Calculated properties

Measurements on LiCdP (F-43m) find a = 6.087 Å (MgAgAs type). Calculations on half-Heusler LiCdP in No. 216 with DFT (r2SCAN) yield a crystallographic density Dx of 4.416 g/cm³, an average nearest-neighbor distance ⟨dNN⟩ of 2.638 Å, a cell length a of 6.092 Å and an average distance from the Cd site to its 4 nearest neighbors of 2.638 Å.
With DFT (r2SCAN), we obtain for orthorhombic Cs2SnBr2Cl2I2 in No. 69 a crystallographic density Dx of 4.148 g/cm³, an average nearest-neighbor distance ⟨dNN⟩ of 2.912 Å, a cell length a of 10.76 Å, a unit cell dimension b of 11.26 Å, a cell length c of 11.49 Å and an average distance between each Br atom and its closest neighbour of 2.642 Å.
With DFT (r2SCAN), we obtain for orthorhombic Cd3Pd3Zn2 in No. 71 a crystallographic density Dx of 10.04 g/cm³, an average nearest-neighbor distance ⟨dNN⟩ of 2.724 Å, a cell length a of 3.755 Å, a unit cell dimension b of 4.147 Å, a cell length c of 16.72 Å and an average distance from Cd to its 12 nearest neighbors of 2.872 Å.
As measured, unstrained MgSe (halite type, Fm-3m) has a density of 4.27 g/cm³. Calculations on zinc-blende magnesium selenide in No. 216 ((001) biaxial strain, ε = -1.5%) with DFT (r2SCAN) yield a crystallographic density Dx of 3.296 g/cm³, an average nearest-neighbor distance ⟨dNN⟩ of 2.567 Å, a minimum distance from Se to its nearest neighbors of 2.567 Å, a d_max from Se to its first coordination shell of 2.567 Å and an out-of-plane strain normal to (001) of 1.991 %.